rigid-ion Morse (force field) gives ordered Sn<sub>0.5</sub>Ge<sub>0.25</sub>Si<sub>0.25</sub>O<sub>2</sub> in P2/m (+1.5% biaxial strain in the (001) plane) a strain-induced change in total energy of 5.677 meV/atom and a mean biaxial stress (tension positive) of 5.756 GPa.

LDA+U gives TaCu<sub>3</sub>As<sub>2</sub>I<sub>2</sub> in Cmm2 a directional harmonic mean hole mass ⟨1/m<sub>h</sub>*⟩⁻¹ of 0.399 m_0.